Calculated properties

Q: What does EAM (force field) give for Ni2CuAg5Al2 [Pm]?
A: The bulk modulus is 117 GPa.

Task: estimate the PET-OMat-S (machine-learned potential) result for NiPd3Al4Pb4 [P-43m].
Answer: bulk modulus 86 GPa

Q: What does DFT-PBEsol give for WCr3Al2C2 [P3m1]?
A: The bulk modulus is 208 GPa.

Q: What does MACE-MPA-0 (machine-learned potential) give for monoclinic Rb3As2 [C2/c, No. 15]?
A: The bulk modulus is 14 GPa.

Q: What does PET-OMat-S (machine-learned potential) give for triclinic Y2Sc2Ag3Hg5 [P1, No. 1]?
A: The bulk modulus is 67 GPa.

Q: What does MACE-MPA-0 (machine-learned potential) give for monoclinic Al6N4AsP [Cm, No. 8]?
A: The bulk modulus is 143 GPa.

Task: estimate the PET-MAD-S 1.6 (machine-learned potential) result for orthorhombic strontium thioaluminate [Cccm, No. 66].
Answer: bulk modulus 41 GPa

Task: estimate the N12 result for tetragonal SrCuO2.
Answer: bulk modulus 119 GPa

Task: estimate the PET-OMat-S (machine-learned potential) result for monoclinic Sc4SbTeS3 [Cm, No. 8].
Answer: bulk modulus 60 GPa

Q: What does DFT-PBEsol give for Sc2ZrN3 [P-3m1]?
A: The bulk modulus is 231 GPa.

Q: What does MACE-MPA-0 (machine-learned potential) give for monoclinic Ba8Au2P [C2/m, No. 12]?
A: The bulk modulus is 18 GPa.

Q: What does MACE-MPA-0 (machine-learned potential) give for monoclinic K2Li3Br5 [C2/m, No. 12]?
A: The bulk modulus is 15 GPa.